Computed values

compound  symmetry  method  remark  mixing energy relative to Fe and Co in the Fm-3m structure [meV/atom]
FeCo<sub>3</sub>  Pm-3m, no. 221  MEAM (force field)  doubtful: the cell and its end members may not have kept one structure  -53.17
Fe<sub>3</sub>Co<sub>5</sub>  I4/mmm, no. 139  AM05  doubtful: it includes the strain energy of another functional's geometry  12.95